Computed values

| Crystal | Symmetry | System | Functional | Computed gap between filled and empty levels [eV] |
|---|---|---|---|---|
| TiSnPt2S8 | P3m1 | P substituting for S (site 5 of 8), 1 in 32 | r2SCAN+rVV10 | 0.000 |
| HgZnSeTe | P1 | Ag substituting for Zn (next to 2 Se and 2 Te), 1 in 8 | LDA | 0.000 |